Calculated properties

Formula	Space group	Case	Method	Result	measured
monoclinic CaGa₄O₇	C2/c	-	HSE	calculated band gap 4.45 eV	-
orthorhombic Al₄SbP₃	Amm2	-	the study of doping limits (r²SCAN+rVV10, against HSE06's band edges)	n-type doping limit below the conduction-band bottom -0.90 eV; p-type doping limit above the valence-band top -0.78 eV; lower doping limit -0.90 eV	-
RbCoNiAl9	P-6m2	(20-21) surface, no spin	r²SCAN	surface energy 1.22 J/m2	-
tetragonal FeGa₃	P4₂/mnm	-	HSE	calculated least direct gap 1.54 eV	-
rhombohedral HgSnF₆ (011̄2) surface	R3̄	-	r²SCAN+rVV10	semilocal electron affinity 6.72 eV; semilocal ionisation energy 9.85 eV	-
rhombohedral Mo₇Cr (101̄0) surface	R3̄m	-	r²SCAN	surface energy 3.09 J/m2	-
FeCo3Al2	P4/mmm	(110) surface	RPBE	adsorption energy of H by RPBE -0.50 eV; adsorption energy of CH3 by RPBE 0.68 eV; adsorption energy of H less that of CH3 by RPBE -1.18 eV	-
monoclinic Hf₃Ni₄As₄	Pm	-	r²SCAN	formation energy -0.79 eV/atom	-
Y6TeO12	R-3	-	r²SCAN+rVV10	volume 13.5 Å³/atom	-
orthorhombic NaNi₃O₅	Pnma	-	r²SCAN	bulk modulus 131 GPa	-
trigonal Mg₃BiSb	P3m1	-	HSE	calculated least direct gap 0.99 eV; calculated band gap with spin-orbit coupling 0.00 eV	-
monoclinic MgAu₂F₈	P2₁/c	-	r²SCAN	shear modulus 17 GPa; Young's modulus 40 GPa	-
tetragonal V₅GeSi₂ (102) surface	I4/mcm	-	GGA-PBEsol	work function 4.34 eV	-
monoclinic CuSi₂P₃	Cc	-	HSE	calculated band gap 0.98 eV	-
kesterite Cu₂ZnSnSe₄	-	-	r²SCAN	density 5.63 g/cm³; energy above competing phases 6 meV/atom; cohesive energy 3.30 eV/atom	density = 5.689 g/cm³ (tetragonal)
tetragonal DyCo₂Ge₂ (001) surface	I4/mmm	-	r²SCAN	surface energy 1.45 J/m2	-